When a surface Rh atom (bonded to 9 Rh, and to F of the adsorbate; level with the adsorbate-free surface's top heavy atom; one of 3 alike) beside adsorbed atomic F on bare Rh(111) surface (adsorbed at a surface density of 1.01 × 10¹⁴ per cm²) is calculated with RPBE ΔSCF on r²SCAN+rVV10 geometries (remark: its lab check passed, but had no case like this), the core-level Rh 3d5/2 binding energy (from the Fermi level, calibrated to one measured line) is 306.83 eV and the core-level Rh 3d5/2 binding-energy shift (relative to the substrate's own line) is -0.39 eV.